Simulation summary

MS0 predicts that Ag6AlMg (#187) (remark: doubtful: it includes the strain energy of another functional's geometry) has an E_f of -0.18 eV/atom. MACE-MPA-0 (machine-learned potential) predicts that AsNbP3Ta (#8) has an E_f of -0.63 eV/atom. SevenNet-l3i5 (machine-learned potential) gives TiTaNiAu (P4mm) a shear modulus (VRH average) of 34.87 GPa, a VRH-averaged elastic modulus E of 98.62 GPa, a C11 of 229.8 GPa, a C12 of 193.3 GPa, a C13 of 170.9 GPa and a C33 of 205.5 GPa. r2SCAN meta-GGA predicts that Ag3Pt (#123) has a volume of 16.7 Å³ per atom. PET-MAD-S 1.6 (machine-learned potential) gives AsGa2In3Sb4 (#160) a compression modulus of 46 GPa. BLYP predicts that Al2NP (Pmn21) (+2% biaxial strain in the (001) plane) has a calculated band gap of 0.40 eV. PET-OMat-S (machine-learned potential) gives AlB2-type ScZn2 ((0001) in-plane biaxial strain of -1%) a softest optical mode frequency at q = 0 (negative if unstable) of 110.0 1/cm. DFT-LDA predicts that GaN3ScY (#156) (uniaxial strain ∥ [1-100]: +1%) has an E_strain of 0.651 meV atom⁻¹ and a σ_uniaxial (tensile > 0) of 2.004 GPa.